First-principles data

Compound & Symmetry & Case & Functional & Remark & Result \\
\hline
MgBr2 on PtS2 & - & - & HSE06 with r²SCAN's spin-orbit shift & - & calculated bandgap of the bottom layer 2.62 eV; calculated bandgap of the top layer 5.90 eV \\
Ti$_{4}$GeSi$_{7}$ & I2$_{1}$2$_{1}$2$_{1}$, No. 24 & - & r²SCAN & - & E$_{form}$ -0.50 eV per atom \\
Be$_{2}$Sn$_{2}$SbP$_{3}$ & C2, No. 5 & - & an estimate of the branch point (r²SCAN) & - & branch-point energy relative to the valence band maximum -0.18 eV \\
Mo$_{0.5}$W$_{0.5}$Te$_{2}$/In2Se3-tet bilayer & - & - & r²SCAN+rVV10 with HSE06 band edges & this method failed a lab check: barrier for holes & valence band offset of the bottom layer with respect to the top layer -0.544 eV \\
Ti$_{2}$N (110)/Zr (0001) interface & - & - & r²SCAN+rVV10 & - & ideal work of separation (W$_{sep}$) 3.62 J m-2; W$_{ad}$ (capped at 2γ_metal) 3.62 J m-2; Young's contact angle 31.1 °; interfacial distance 1.77 Å \\
film of tetragonal CuInSe$_{2}$ (110) on cubic PbTe (110) & - & - & r²SCAN+rVV10 with HSE06 band edges & - & valence band offset of the film with respect to the substrate 0.129 eV; conduction band offset of the film with respect to the substrate 0.486 eV \\
BaCdO2 & Pnma & - & r²SCAN+rVV10 & - & modulus of rigidity 42 GPa; E 111 GPa \\
GaTi$_{3}$N$_{2}$ & P6$_{3}$/mmc, No. 194 & (10$\bar{1}$2) surface plane & r²SCAN & - & surface energy σ 1.97 J m-2 \\
P4/nmm LiOH(001) on P4/nmm BiOF(001) & - & - & r²SCAN+rVV10 & - & separation work 0.365 J m-2; d$_{min}$ (film–substrate) 1.73 Å; potential step due to the interface dipole -0.633 eV \\
fluorite-type NiSi$_{2}$ (110) on top of cubic Dy$_{2}$O$_{3}$ (110) & - & - & r²SCAN+rVV10 with HSE06 band edges & this method failed a lab check: a barrier's change between two metals on one substrate; 4f levels left out & electron injection barrier 1.85 eV; hole injection barrier 3.65 eV \\
film of monoclinic ZnV$_{2}$O$_{6}$ (10$\bar{1}$) on hexagonal Al$_{5}$C$_{3}$N (0001) & - & - & r²SCAN+rVV10 with HSE06 band edges & - & valence band offset of the film with respect to the substrate -2.71 eV; conduction band offset of the film with respect to the substrate -1.42 eV \\
Pnma BaCu2Se2(001) on P63/mmc CaIn2P2(10-12) & - & - & r²SCAN+rVV10 & - & separation work 1.75 J m-2; d$_{min}$ (film–substrate) 2.22 Å; potential step due to the interface dipole 0.343 eV \\
film of cubic GaP (110) on tetragonal Bi$_{2}$OS$_{2}$ (001), lattice match 2 & - & - & r²SCAN+rVV10 with HSE06 band edges & - & valence band offset of the film with respect to the substrate 0.308 eV; conduction band offset of the film with respect to the substrate 1.58 eV \\
BiOCl/InSe bilayer & - & - & r²SCAN+rVV10 with HSE06 band edges & this method failed a lab check: barrier for holes & valence band offset of the bottom layer with respect to the top layer 1.71 eV \\
tetragonal MnPd (110) on top of orthorhombic SrGd$_{2}$O$_{4}$ (100) & - & - & r²SCAN+rVV10 & this method failed a lab check: work of separation & separation work 1.10 J m-2 \\
hexagonal MgB$_{2}$ (10$\bar{1}$1) on top of cubic TiN (100) & - & - & r²SCAN+rVV10 & - & separation work 1.79 J m-2; d$_{min}$ (film–substrate) 1.56 Å; contact potential difference Φ(film) − Φ(substrate) 0.791 eV \\
P63/mmc WSe2(0001) on Fm-3m NaCl(100) & - & - & r²SCAN+rVV10 with HSE06 band edges & - & valence band offset of the film with respect to the substrate 2.51 eV; conduction band offset of the film with respect to the substrate -2.76 eV \\
Si (001)/ZrSi interface, with Te segregated at the interface & - & - & r²SCAN & - & specific interfacial energy 1.54 J m-2 \\
Im-3m Nb(110) on P63mc MgTe(10-10) & - & - & r²SCAN+rVV10 with HSE06 band edges & this method failed a lab check: a barrier's change between two metals on one substrate & electron injection barrier 1.34 eV; hole injection barrier 1.77 eV \\
film of monoclinic Nb$_{2}$O$_{5}$ (001) on wurtz-stannite Cu$_{2}$MgSiS$_{4}$ (010) & - & - & r²SCAN+rVV10 with HSE06 band edges & - & valence band offset of the film with respect to the substrate -2.72 eV; conduction band offset of the film with respect to the substrate -1.72 eV \\
ML GaSe in contact with CoSi$_{2}$ (111) & - & - & r²SCAN+rVV10 & - & W$_{ad}$ (unrelaxed) 0.348 J m-2; interlayer distance 3.11 Å; WF of the contact 5.24 eV; ΔE$_{vac}$ on adding the sheet -0.159 eV \\
monoclinic TaSe$_{3}$ (001) on top of tetragonal HfO$_{2}$ (100), lattice match 3 & - & - & r²SCAN+rVV10 & - & d$_{min}$ (film–substrate) 2.97 Å; potential step due to the interface dipole 0.0651 eV \\
hexagonal NbN (10$\bar{1}$0) on top of cubic MgSe (100) & - & - & r²SCAN+rVV10 & - & d$_{min}$ (film–substrate) 2.60 Å; potential step due to the interface dipole 0.323 eV \\
Zn8TeSe7 & F-43m & - & HSE06 with spin-orbit coupling where it matters, over all directions & - & CBM effective mass 0.14 mₑ \\